Compound & Case & Theory & Remark & Bader charge of the reacting Ti atom at the transition state [e] & Bader charge of the reacting Ru atom at the transition state [e] & Bader charge of the reacting C atom at the transition state [e] \\
\hline
bare TiN(100) & reaction Ru(tmm)(CO)3 → Ru(tmm)(CO)2* + CO* (Ru(tmm)(CO)3 = tricarbonyl(trimethylenemethane)ruthenium) at a full inhibitor layer of methanethiol (bound by MeSH → CH3S* + ½ H2; 6.2 per nm²), less one molecule per cell,, 1.78 nm² cell & r²SCAN+rVV10 & an unconfirmed saddle; other bonds change too & 1.90 & 0.85 & 0.69 \\